Computed values

Zn2SiO4 (I-42d)
functional: ensemble Monte Carlo (on r2SCAN's valleys corrected by HSE06)
mean velocity of electrons over their first 50 nm at 300 kV/cm: 1.379 10⁷ cm/s
drift velocity of electrons at 300 kV/cm: 1.43 10⁷ cm/s